DFT results

Calculations on the rhombohedral CaCu2Si (10-10) surface in R-3m (7.1 Å slab) with SCAN+rVV10 yield a density of states within about 0.2 eV of the Fermi energy of 0.272 states/eV per atom. Experimentally, RuO2 (P42/mnm) has a formation enthalpy of -72.8 kcal/mol (298 K). With DFT (r2SCAN), we obtain for tetragonal RuO2 in P42/mnm (remark: doubtful: it includes the strain energy of another functional's geometry) a formation enthalpy of -1.20 eV/atom.